amorphous HfO2 with 6.7 OH per 100 Å² of surface, reaction O-H* + ZnEt2 → O-ZnEt* + C2H6 (ZnEt2 = diethylzinc) at a full inhibitor layer of (dimethylamino)trimethylsilane (bound by SiMe3(NMe2) + H* → SiC3H9* + C2H7N; 2.5 per nm²), supercell area 1.19 nm², p_gas = 10 Pa
functional: transition-state theory on optB88-vdW//r2SCAN+rVV10
remark: not checked against measurements; one patch of a glass that a learned potential made; with estimated vibrations
base-10 logarithm of the per-site net rate in s⁻¹ at 150 °C, assuming no competing reactions: -1.2
base-10 logarithm of the per-site net rate in s⁻¹ at 250 °C, assuming no competing reactions: -1.3
base-10 logarithm of the per-site net rate in s⁻¹ at 350 °C, assuming no competing reactions: -1.4